DFT results

* O6 Pb2 Sn1 Ti1 (Fm-3m): DFT-LDA computed smallest direct gap 2.543 eV
* NaAuO₂ (sodium aurate) (Cmcm), +3% strain along the [010] axis, no transverse cell relaxation: HSE06@PBE computed smallest direct gap 3.418 eV
* Pb3Zn4S5Se2 (R3m): AK13 computed smallest direct gap 1.416 eV
* Cs3 F6 Rh1 (C2/m), uniaxial strain ∥ [010]: +1%: r2SCAN meta-GGA computed smallest direct gap 2.758 eV